Calculated properties

monoclinic Fe2Pt2PdNi3 in C2/m, no. 12 by SOGGA => D(E) averaged from about 0.4 eV below to about 0.4 eV above EF 0.957 states/eV per atom, spin polarisation near the Fermi level -55.67 %, largest local magnetic moment (spin contribution) 3.064 μB
TiRh in P4/mmm by GGA-PBEsol => D(E) averaged from about 0.4 eV below to about 0.4 eV above EF 1.140 states/eV per atom
tetragonal TiTaSn4 in I4/mcm, no. 140 by GGA-PBEsol => D(E) averaged from about 0.4 eV below to about 0.4 eV above EF 0.667 states/eV per atom
triclinic Rb4Fe2S5 in P-1, no. 2, V_{Fe}^{0} (site 2 of 2), 44-atom host supercell by HSE (remark: not the ground state) => D(E) averaged from about 0.4 eV below to about 0.4 eV above EF 0.147 states/eV per atom, spin polarisation near the Fermi level 54.10 %, net spin magnetisation per cell 24 μB, largest local magnetic moment (spin contribution) 3.594 μB